Simulation summary

Compound, Symmetry, Case, Theory, Remark, Result
CaScCu2Ga2, "P-3m1, trigonal", -, HISS, without LO-TO splitting, maximum zone-center phonon frequency (no LO-TO splitting) 253 1/cm
ScO2, C2/m, -, r²SCAN, -, "⟨dNN⟩ (Sc site, 7-fold coordination) 2.170 Å"
Ta3NbCr2, "P4/mmm, tetragonal", -, MS-PBEl, -, formation enthalpy 0.04 eV per atom
PdS2Cl6, "P-1, triclinic", under an applied pressure of 3 GPa, LDA, -, calculated Eg^dir 1.404 eV